Calculated properties

compound; symmetry; case; functional; remark; gallium-69 contact hyperfine constant [MHz]; dipolar hyperfine coupling T(⁶⁹Ga) (A∥ = A_iso + 2T) [MHz]
Ga1 N1; -; Ca-Si pair (Ca_Ga–Si_Ga), charge +1, spin 1/2, about C1 symmetry, nucleus: Ga with 4 N at 1.92 to 1.98 Å, 1.98 Å from the atom with the most spin; DD-PBE0 on HSE06 geometries; the isotropic part lacks core polarization; -79.6; -1.96
beta-Ga2O3; C2/m; Hf on Ga's site next to a vacancy of Ga, charge 0, spin 1, on the Ga site with 4 O at a mean 1.84 Å and the Ga site with 4 O at a mean 1.84 Å, about C2h symmetry, nucleus: Ga with 6 O at 1.92 to 2.08 Å, 1.98 Å from the atom with the most spin, mean of 4 alike; r²SCAN on HSE06 geometries; "the isotropic part lacks core polarization; in a test radical the isotropic part was over 25% off the all-electron value"; -44.2; -0.35
As1 Ga1; -; substitutional Ta impurity at the Ga site (Ta_Ga), charge 0, spin 1, about Td symmetry, nucleus: Ga with 4 As at 2.45 Å, 8.03 Å from the atom with the most spin, mean of 12 alike; DD-PBE0 on HSE06 geometries; the isotropic part lacks core polarization; 3.75; 0.15
alpha-Al2O3; #167; Ga-Hf pair (Ga_Al–Hf_Al), charge 0, spin 1/2, about C3 symmetry, nucleus: Ga with 3 O at 1.87 Å, part of the defect and with the most spin; DD-PBE0 on HSE06 geometries; "this charge is never the stable one; the isotropic part lacks core polarization"; 3835; 77.1
Ga1 P1; -; Si-Si pair (Si_Ga–Si_Ga), charge +1, spin 1/2, about C2v symmetry, nucleus: Ga with 4 P at 2.34 to 2.37 Å, 3.86 Å from the atom with the most spin, mean of 2 alike; r²SCAN on HSE06 geometries; "the isotropic part lacks core polarization; in a test radical the isotropic part was over 25% off the all-electron value"; 240; 8.87